Sn2GeSi3N8 (Pm), +2.4% uniaxial strain along [001], other dimensions held by DFT-r2SCAN → effective mass of electrons 0.33 m0
HfWAl intermetallic (No. 187) by DFT-PBEsol → atomic volume 17.3 A^3/atom
Sr₂InPS₆ (No. 25) by DFT-PBEsol → atomic volume 23.5 A^3/atom
W₂B (ditungsten boride) (No. 140), -2% biaxial strain in the (001) plane by PET-OMat-S (machine-learned potential) → strain energy Es 16.11 meV per atom, mean in-plane normal stress in the tension-positive convention -10.77 GPa
Fe₂PtNi₉ intermetallic (No. 123) by RPBE → magnetic moment per atom 1.00 Bohr magnetons per atom
In₃GaN₃As (No. 38) by DFT-PBEsol → density 6.468 g/cm³, mean nearest-neighbour distance 2.122 angstrom, lattice parameter along the a axis 3.647 angstrom, unit cell dimension b 7.238 angstrom, lattice constant c 10.33 angstrom, average nearest-neighbor distance at the 4-coordinate N site 2.170 angstrom
Al₂GaSb₂As (No. 156) by PBE+D3(BJ) → polycrystalline shear modulus in the Voigt-Reuss-Hill approximation 30.10 GPa, aggregate Young's modulus Y (VRH) 76.65 GPa, elastic constant C11 98.67 GPa, elastic constant C12 38.68 GPa, elastic constant C13 28.92 GPa, elastic constant C33 116.5 GPa
NbSi₃C₂Ge₂ (No. 38), at 10 GPa by DFT-PBEsol → lattice parameter along the a axis 3.586 angstrom, unit cell dimension b 5.959 angstrom, lattice constant c 10.90 angstrom, density 4.941 g/cm³, mean nearest-neighbour distance 1.993 angstrom
WMo3Se2Te6 (Imm2) by DFT (LDA) → calculated band-gap energy 0.71 eV
zinc manganese oxide (ZnMnO₂) (No. 12) by DFT-PBE → density 5.943 g/cm³, mean nearest-neighbour distance 2.171 angstrom, lattice parameter along the a axis 5.330 angstrom, unit cell dimension b 3.128 angstrom, lattice constant c 5.404 angstrom, β (conventional cell) 109.2 °
TiSSe (No. 156) by rev-vdW-DF2 → density of states within about 0.2 eV of the Fermi energy 0.279 states/eV per atom
TaNb3V2C6 (C2/m), +1.6% uniaxial strain along [010] by DFT-PBEsol → atomic volume 10.4 A^3/atom